Crystal	Symmetry	observed	Functional	Calculated energy band gap [eV]
C22H24N4NiO8	P-1	-	r2SCAN+rVV10	3.2
tetragonal AuPo2Rb	P4/mbm	-	HSE06	0.8
orthorhombic BaNa2Si4	Ima2	-	HSE06	1.6
cubic PdS4Ti2	Fd-3m	-	HSE06	0.0
orthorhombic Au2Ba7In2	Cmmm	-	r²SCAN	0.0
cubic HfInV4	F-43m	-	r²SCAN	0.0
triclinic B2H6Mg	P1	-	HSE06	6.5
rhombohedral O24P6Sn2Ti3V	R3	-	HSE06	1.6
monoclinic O5VY2	C2/c	-	HSE06	2.8
SrOsO3	Pnma	-	HSE06	0.0
CsCdRuCl6	C2	-	r2SCAN+rVV10	0.6
cristobalite-type GeO2	P41212	GeO2 (rutile, P42/mnm): band gap 4.68 eV	HSE06	5.5